| formula | system | method | remark | log₁₀(k/s⁻¹) at 200 °C | log₁₀(k/s⁻¹) at 300 °C | log₁₀(k/s⁻¹) at 400 °C |
|---|---|---|---|---|---|---|
| N diffusion into the Ru(10-11) surface | 1.5 N nm⁻², initial state: lowest-energy site ≤ 2.15 Å deep, final state: lowest-energy site 2.15–4.3 Å deep | r²SCAN+rVV10 + harmonic transition-state theory on rescaled rev-vdW-DF2 geometries and vibrations | the same calculation in rev-vdW-DF2 missed its lab check | -7.5 | -3.9 | -1.4 |